compound  symmetry  method  result
tetragonal Rh2PtSn intermetallic  P4/mmm, #123  DFT (r2SCAN)  shear elastic modulus 94.5 GPa; Young's modulus 249 GPa; Poisson's ratio σ 0.32; density ρ 13.9 g cm⁻³; bulk modulus B 224 GPa; universal anisotropy index A^U 0.48
tetragonal Pr2Pd2O5 (praseodymium palladium oxide)  P42/m, #84  DFT (r2SCAN)  5d-projected electron count per Pr site in the occupied bands 1.3; normalized first moment of the occupied Pr 5d projected density of states about the VBM -3.37 eV; 4d-projected electron count per Pd site in the occupied bands 8.6; normalized first moment of the occupied Pd 4d projected density of states about the VBM -2.28 eV; 2p-projected electron count per O site in the occupied bands 4.9; normalized first moment of the occupied O 2p projected density of states about the VBM -3.21 eV
tetragonal TiGaAl2 intermetallic  I4/mmm, #139  DFT (r2SCAN)  mean Bader effective charge Q_B of Ti 1.05 e; mean Bader effective charge Q_B of Ga -0.92 e; mean Bader effective charge Q_B of Al -0.06 e
tetragonal Ca2AuIn8 intermetallic  P4/mmm, #123  DFT (r2SCAN)  Re(ε) at 633 nm -22; imaginary part of the dielectric function at 633 nm 20